Simulation summary

Within r2SCAN+rVV10, an F atom (bonded to 2 Al of the surface; one of 2 alike) of reacted ClF3 (split into Cl (on Al) and 3 × F (on Al)) on uncovered (111) face of aluminum (at a coverage of 0.91/nm²) (remark: other products may be lower) is found to have a length of the shortest bond from fluorine to surface aluminum of 1.82 angstrom, a d$_{max}$(F–Al) to the surface of 1.88 angstrom and a height relative to the topmost heavy atom of the surface before adsorption of 2.0 angstrom.